A Tc atom occupying a Mn lattice site in a sheet of Mn2NiO8 (1/6 substitution) was studied in r2SCAN+rVV10, where its net spin moment of the cell equals 6 μB and its largest spin moment on one atom equals 1.517 μB.

Within GGA-PBEsol, a Ge atom occupying a Bi lattice site in BiMnNa (P4/nmm) (1/8 substitution) (remark: doubtful) is found to have a net spin moment of the cell of 0.116 μB and a largest spin moment on one atom of 3.781 μB.

Within r2SCAN+D3(BJ), a Cl atom occupying a S lattice site (site 5 of 6) in MoS6W2 (P1) (1/24 substitution) is found to have a net spin moment of the cell of 1 μB and a largest spin moment on one atom of 0.347 μB.

Within GGA-PBEsol, Rb substituting for Ba (7-fold site) in orthorhombic Ba2SiO4 (Pnma) (1 in 8) is found to have a net spin moment of the cell of 0.998 μB and a largest spin moment on one atom of 0.144 μB.

Within GGA-PBEsol, a Te atom occupying a Pb lattice site in tetragonal lead titanate (1/8 substitution) (remark: doubtful: the moment doesn't fit the electron count, so bands are partly filled on this k-mesh) is found to have a net spin moment of the cell of 1.456 μB and a largest spin moment on one atom of 0.126 μB.

Zn substituting for Ni in LaNiO3 (Imma) (1 in 8) was studied in GGA-PBEsol (remark: doubtful: two programs disagree under PBEsol), where its net spin moment of the cell equals 1.199 μB.

A neutral Mn vacancy in Rb2NaMnH6 (P-3m1) (60-atom cell) was studied in r2SCAN meta-GGA, where its net spin moment of the cell equals 13 μB.

Within r2SCAN meta-GGA, the neutral Na vacancy (site 1 of 3) in sodium sulfite (Na2SO3) (P-3) (36 atoms/cell) is found to have a net spin moment of the cell of 1 μB and a largest spin moment on one atom of 0.034 μB.

Within r2SCANh, a P atom occupying a S lattice site (next to 3 Ba and 3 Pb) in BaPb2S3 (P-3m1) (doped with 8.33% phosphorus) (remark: doubtful) is found to have a net spin moment of the cell of 0.000 μB and a largest spin moment on one atom of 0.000 μB.

A Bi atom occupying a S lattice site (site 3 of 3) in wurtzstannite CZTS (1/16 substitution) was studied in SOGGA, where its net spin moment of the cell equals 0.978 μB and its largest spin moment on one atom equals 0.201 μB.

Mn substituting for Cr in Na3CrH6 (R-3) (1 in 7) was studied in r2SCAN meta-GGA, where its net spin moment of the cell equals 20 μB and its largest spin moment on one atom equals 2.285 μB.

Within MS1, the neutral Li vacancy (site 2 of 2) in Cl8CrLi5 (Cmmm) (28 atoms/cell) is found to have a net spin moment of the cell of 5 μB and a largest spin moment on one atom of 2.630 μB.

A neutral I vacancy (6-fold site) in Cs2CuAuI6 (I4/mmm) (30-atom cell) was studied in GGA-PBEsol, where its net spin moment of the cell equals 0.999 μB and its largest spin moment on one atom equals 0.232 μB.

A Pt atom occupying a Li lattice site in Br4Li2Mn (Cmmm) (1/8 substitution) was studied in GGA-PBEsol, where its net spin moment of the cell equals 21 μB and its largest spin moment on one atom equals 4.473 μB.

Within MGGAC, a Te atom occupying an I lattice site in a sheet of ILaPt (1/8 substitution) is found to have a net spin moment of the cell of 0.999 μB and a largest spin moment on one atom of 0.071 μB.

Neutral U on the Na site in F6Na2U (P321) (27 atoms/cell) was studied in GGA-PBEsol, where its net spin moment of the cell equals 11 μB and its largest spin moment on one atom equals 2.278 μB.

A Sn atom occupying a Bi lattice site in Bi2O4Sr (R-3m) (1/8 substitution) was studied in r2SCAN+rVV10 (remark: doubtful: the moment doesn't fit the electron count, so bands are partly filled on this k-mesh), where its net spin moment of the cell equals 0.556 μB and its largest spin moment on one atom equals 0.044 μB.

The neutral C vacancy (3-fold site) in CoC4N2H8O4 (C2/m) (38 atoms/cell) was studied in r2SCAN meta-GGA, where its net spin moment of the cell equals 6 μB and its largest spin moment on one atom equals 2.572 μB.

Within GGA-PBEsol, a Sb atom occupying a Cd lattice site in ordered Mg0.5Cd0.25Zn0.25Se (P3m1) (1/4 substitution) (remark: doubtful: the moment doesn't fit the electron count, so bands are partly filled on this k-mesh) is found to have a net spin moment of the cell of 0.556 μB and a largest spin moment on one atom of 0.174 μB.

Within GGA-PBEsol, a Be atom occupying a Ge lattice site in rutile germanium dioxide (P42/mnm) (1/8 substitution) (remark: doubtful: the moment doesn't fit the electron count, so bands are partly filled on this k-mesh) is found to have a net spin moment of the cell of 0.862 μB and a largest spin moment on one atom of 0.106 μB.

Rh substituting for In in zinc-blende InSb (F-43m) (1 in 16) was studied in PBEsol+U+SOC (remark: doubtful), where its net spin moment of the cell equals 0.880 μB, its largest spin moment on one atom equals 0.274 μB and its largest orbital moment on one atom, in size equals 0.069 μB.

A Fe atom occupying a Si lattice site in monoclinic Cu2S3Si (Cc) (1/6 substitution) was studied in SOGGA, where its net spin moment of the cell equals 4 μB and its largest spin moment on one atom equals 3.138 μB.

A Co atom occupying a Cu lattice site in CuHfScSe4 (Imma) (1/4 substitution) was studied in r2SCAN+rVV10 (remark: doubtful: the moment doesn't fit the electron count, so bands are partly filled on this k-mesh), where its net spin moment of the cell equals 2.376 μB and its largest spin moment on one atom equals 2.104 μB.

Within r2SCAN+rVV10, a Mn atom occupying a Fe lattice site in FeH2O5P (C2/c) (1/4 substitution) (remark: not the ground state; doubtful: the cell isn't fully relaxed) is found to have a net spin moment of the cell of 19 μB and a largest spin moment on one atom of 4.076 μB.

A Cd atom occupying a Li lattice site in H6Li2O6Pt (P-3) (1/6 substitution) was studied in rev-vdW-DF2 (remark: doubtful), where its net spin moment of the cell equals 0.490 μB and its largest spin moment on one atom equals 0.089 μB.

Within GGA-PBEsol, an Al atom occupying a Zn lattice site (4-fold site) in LaN3Zn3 (P63/mmc) (1/18 substitution) (remark: doubtful) is found to have a net spin moment of the cell of 0.250 μB and a largest spin moment on one atom of 0.032 μB.

A Cl atom occupying a Se lattice site (site 2 of 3) in ordered VSnS2.5Se1.5 (Pm) (1/6 substitution) was studied in rVV10, where its net spin moment of the cell equals 4.022 μB and its largest spin moment on one atom equals 1.195 μB.

Ge substituting for O (4-fold site) in Ca2Ga2O5 (Ima2) (1 in 20) was studied in r2SCAN+rVV10, where its net spin moment of the cell equals 2 μB and its largest spin moment on one atom equals 0.599 μB.

Within rev-vdW-DF2, a neutral Al vacancy (next to 10 Al and 2 Cr) in CrAl7 (Fm-3m) (32-atom cell) (remark: doubtful) is found to have a net spin moment of the cell of 11.9 μB.

A N atom occupying an O lattice site (5-fold site) in lithium sodium carbonate (NaLiCO3) (P-62m) (1/18 substitution) was studied in r2SCAN+D4, where its net spin moment of the cell equals 1 μB and its largest spin moment on one atom equals 0.436 μB.

Within WC, a Br atom occupying a Se lattice site in Ag2AlBSe4 (I-4) (1/16 substitution) is found to have a net spin moment of the cell of 0.928 μB and a largest spin moment on one atom of 0.110 μB.

A Cd atom occupying a Zr lattice site in zirconia (ZrO2) (Pca21) (doped with 25% cadmium) was studied in GGA-PBEsol, where its net spin moment of the cell equals 2 μB and its largest spin moment on one atom equals 0.465 μB.